Calculated properties

crystal, space group, method, result
Ag₂HgSiTe₄, I4̄2m, PET-OMat-S+D3(BJ) (machine-learned potential), compression modulus 45 GPa
Ca₃PBrI₂, Pm, DFT (r2SCAN), crystallographic density Dx 2.957 g/cc; mean nearest-neighbor separation 2.897 angstrom; lattice parameter along the a axis 6.003 angstrom; b 5.050 angstrom; c-axis length 8.983 angstrom; angle β between the conventional lattice vectors a and c 90.01 °
KNaSe, P4/nmm, PBEsol+SOC, directionally averaged hole effective mass (harmonic mean) 1.405 mₑ
ZrCs₂Se₃, Cmcm, hybrid DFT (HSE06), cell volume per atom 38.2 Å3/atom